Simulation summary

Sr2Au4Zn2Ga [I4/mmm] | DFT-r2SCAN | interband ε2 at 0.5 eV 59 | interband ε2 at 0.75 eV 41 | interband ε2 at 1 eV 23 | interband ε2 at 1.25 eV 14 | interband ε2 at 1.5 eV 12 | interband ε2 at 2 eV 8.6
Sn6As2Te3Se [C2/m] | r2SCAN+rVV10 | interband ε2 at 3 eV 16 | interband ε2 at 5 eV 3.1
ZrWAl [Imma] | DFT-r2SCAN | interband ε2 at 0.5 eV 57 | interband ε2 at 0.75 eV 37 | interband ε2 at 1 eV 40 | interband ε2 at 1.25 eV 40 | interband ε2 at 1.5 eV 32 | interband ε2 at 2 eV 23
Bi4Te3 [R-3m] | r2SCAN+rVV10 | interband ε2 at 3 eV 15 | interband ε2 at 5 eV 2.8
full-Heusler Rh2MnSb [Fm-3m] | DFT-r2SCAN | interband ε2 at 3 eV 15 | interband ε2 at 5 eV 8.7
TiFe2B4 [Immm] | DFT-r2SCAN | interband ε2 at 3 eV 13 | interband ε2 at 5 eV 9.5
Ti3IrN [Cmcm] | DFT-r2SCAN | interband ε2 at 3 eV 18 | interband ε2 at 5 eV 10
Hf3GeP2 [Immm] | DFT-r2SCAN | interband ε2 at 0.5 eV 43 | interband ε2 at 0.75 eV 27 | interband ε2 at 1 eV 15 | interband ε2 at 1.25 eV 13 | interband ε2 at 1.5 eV 11 | interband ε2 at 2 eV 12
Hf2RuGa3 [P63/mmc] | DFT-r2SCAN | interband ε2 at 3 eV 16 | interband ε2 at 5 eV 12
Ca2Pt2Zn15 [R-3m] | DFT-r2SCAN | interband ε2 at 0.5 eV 165 | interband ε2 at 0.75 eV 103 | interband ε2 at 1 eV 67 | interband ε2 at 1.25 eV 43 | interband ε2 at 1.5 eV 27 | interband ε2 at 2 eV 15
Mg2Ir2Sn [C2/c] | DFT-r2SCAN | interband ε2 at 0.5 eV 50 | interband ε2 at 0.75 eV 34 | interband ε2 at 1 eV 32 | interband ε2 at 1.25 eV 24 | interband ε2 at 1.5 eV 22 | interband ε2 at 2 eV 18
Sr2La4Bi3O2 [I4/mmm] | r2SCAN+rVV10 | interband ε2 at 0.5 eV 21 | interband ε2 at 0.75 eV 15 | interband ε2 at 1 eV 5.7 | interband ε2 at 1.25 eV 8.0 | interband ε2 at 1.5 eV 6.9 | interband ε2 at 2 eV 4.3
CaP5 [P21/m] | DFT-r2SCAN | interband ε2 at 3 eV 6.8 | interband ε2 at 5 eV 12
TiSb3S8 [R-3m] | r2SCAN+rVV10 | interband ε2 at 3 eV 4.2 | interband ε2 at 5 eV 17
Y2AuC [P63/mmc] | DFT-r2SCAN | interband ε2 at 0.5 eV 39 | interband ε2 at 0.75 eV 29 | interband ε2 at 1 eV 7.8 | interband ε2 at 1.25 eV 3.3 | interband ε2 at 1.5 eV 6.9 | interband ε2 at 2 eV 16
ScZr2Si2 [P4/mbm] | DFT-r2SCAN | interband ε2 at 0.5 eV 42 | interband ε2 at 0.75 eV 39 | interband ε2 at 1 eV 31 | interband ε2 at 1.25 eV 25 | interband ε2 at 1.5 eV 17 | interband ε2 at 2 eV 21